Calculated properties

| Compound | Symmetry | Case | Theory | Remark | Result |
|---|---|---|---|---|---|
| baddeleyite-type TiO2 | - | C atom occupying an O lattice site (C_O), 4e site (0.05, 0.74, 0.54) | r2SCAN with HSE06 band edges | - | ZPL (h⁺ capture at q = -2) 2.15 eV; structural relaxation energy after a defect of charge -2 captures a hole 0.62 eV; mean phonon energy ħω for hole capture at q = -2 63 meV; lower limit on the Huang–Rhys factor for hole capture by a center of charge -2 9.7; classical barrier for nonradiative hole capture in charge state -2 0.96 eV; luminescence band maximum for radiative capture of a hole by the defect with charge -2 1.54 eV |
| Si2CN4 | Aea2 | Ta atom occupying a C lattice site (Ta_C) | r2SCAN with HSE06 band edges | further charges may be stable | ZPL (h⁺ capture at q = 0) 3.16 eV; structural relaxation energy after a defect of charge 0 captures a hole 1.71 eV; mean phonon energy ħω for hole capture at q = 0 81 meV; lower limit on the Huang–Rhys factor for hole capture by a center of charge 0 21.0; classical barrier for nonradiative hole capture in charge state 0 0.31 eV; luminescence band maximum for radiative capture of a hole by the defect with charge 0 1.45 eV |
| aragonite-type SrCO3 | - | Li atom occupying a Sr lattice site (Li_Sr) | r2SCAN with HSE06 band edges | further charges may be stable | zero-phonon line (ZPL) for electron capture at q = 0 4.59 eV; relaxation energy for electron capture in charge state 0 1.21 eV; photoluminescence peak energy for radiative recombination of a conduction-band electron with the defect in charge state 0 3.38 eV; PL FWHM (300 K, electron capture, initial charge 0) 0.76 eV |
| sulvanite-type TaCu3S4 | - | interstitial S (S_i) | r2SCAN with HSE06 band edges | - | zero-phonon line (ZPL) for electron capture at q = +1 2.30 eV; relaxation energy for electron capture in charge state +1 0.16 eV; avg. phonon energy (e⁻ capture at q = +1) 22 meV; lower limit on the Huang–Rhys factor for electron capture by a center of charge +1 7.3; classical activation energy for non-radiative electron capture by a centre of charge +1 7.02 eV; photoluminescence peak energy for radiative recombination of a conduction-band electron with the defect in charge state +1 2.14 eV |
| Be2MgTe3 | Cc | F atom occupying a Te lattice site (F_Te), 4a position with (x, y, z) = (0.36, 0.4, 0.1) | r2SCAN+rVV10 with HSE06 band edges | - | ZPL (h⁺ capture at q = -1) 1.75 eV; structural relaxation energy after a defect of charge -1 captures a hole 0.84 eV; mean phonon energy ħω for hole capture at q = -1 31 meV; lower limit on the Huang–Rhys factor for hole capture by a center of charge -1 27.3; classical barrier for nonradiative hole capture in charge state -1 0.25 eV; luminescence band maximum for radiative capture of a hole by the defect with charge -1 0.91 eV |
| KGeO(PO4) | Pna21 | K vacancy, site 4a at 0.11 0.19 0 | r2SCAN with HSE06 band edges | further charges may be stable | zero-phonon line (ZPL) for electron capture at q = 0 3.84 eV; relaxation energy for electron capture in charge state 0 1.41 eV; avg. phonon energy (e⁻ capture at q = 0) 69 meV; lower limit on the Huang–Rhys factor for electron capture by a center of charge 0 20.5; classical activation energy for non-radiative electron capture by a centre of charge 0 1.04 eV; photoluminescence peak energy for radiative recombination of a conduction-band electron with the defect in charge state 0 2.43 eV |
| La3CuSiS7 | P63 | Cu vacancy | r2SCAN with HSE06 band edges | further charges may be stable | zero-phonon line (ZPL) for electron capture at q = 0 2.25 eV; relaxation energy for electron capture in charge state 0 0.31 eV; avg. phonon energy (e⁻ capture at q = 0) 24 meV; lower limit on the Huang–Rhys factor for electron capture by a center of charge 0 13.1; classical activation energy for non-radiative electron capture by a centre of charge 0 3.02 eV; photoluminescence peak energy for radiative recombination of a conduction-band electron with the defect in charge state 0 1.94 eV |
| γ-Ca2GeO4 | - | interstitial Ge (Ge_i) | HSE06 | further charges may be stable | ZPL (h⁺ capture at q = +1) 3.43 eV; structural relaxation energy after a defect of charge +1 captures a hole 1.37 eV; luminescence band maximum for radiative capture of a hole by the defect with charge +1 2.06 eV; emission FWHM at 300 K for hole capture in charge state +1 0.72 eV |
| Sb3O4F | P21/c | O monovacancy (V_O), 4e site (0.38, 0.17, 0.53) | r2SCAN with HSE06 band edges | further charges may be stable | zero-phonon line (ZPL) for electron capture at q = +2 2.19 eV; relaxation energy for electron capture in charge state +2 1.47 eV; avg. phonon energy (e⁻ capture at q = +2) 22 meV; lower limit on the Huang–Rhys factor for electron capture by a center of charge +2 65.2; classical activation energy for non-radiative electron capture by a centre of charge +2 0.09 eV; photoluminescence peak energy for radiative recombination of a conduction-band electron with the defect in charge state +2 0.72 eV |
| BaZn2As2O8 | P21/c | Zn-on-Ba antisite defect (Zn_Ba) | r2SCAN with HSE06 band edges | - | zero-phonon line (ZPL) for electron capture at q = +1 3.90 eV; relaxation energy for electron capture in charge state +1 1.19 eV; avg. phonon energy (e⁻ capture at q = +1) 60 meV; lower limit on the Huang–Rhys factor for electron capture by a center of charge +1 19.8; classical activation energy for non-radiative electron capture by a centre of charge +1 1.54 eV; photoluminescence peak energy for radiative recombination of a conduction-band electron with the defect in charge state +1 2.71 eV |
| CrVO4-type InPO4 | Cmcm | Nd on In's site | r2SCAN with HSE06 band edges | - | zero-phonon line (ZPL) for electron capture at q = +1 3.61 eV; relaxation energy for electron capture in charge state +1 1.54 eV; avg. phonon energy (e⁻ capture at q = +1) 83 meV; classical activation energy for non-radiative electron capture by a centre of charge +1 0.70 eV; photoluminescence peak energy for radiative recombination of a conduction-band electron with the defect in charge state +1 2.07 eV; PL FWHM (300 K, electron capture, initial charge +1) 0.87 eV |
| Tl2Rb3I5 | C2/m | Tb atom occupying a Tl lattice site (Tb_Tl) | r2SCAN+rVV10 with HSE06 band edges | further charges may be stable | ZPL (h⁺ capture at q = +1) 2.96 eV; structural relaxation energy after a defect of charge +1 captures a hole 0.47 eV; mean phonon energy ħω for hole capture at q = +1 12 meV; lower limit on the Huang–Rhys factor for hole capture by a center of charge +1 40.9; classical barrier for nonradiative hole capture in charge state +1 3.29 eV; luminescence band maximum for radiative capture of a hole by the defect with charge +1 2.49 eV |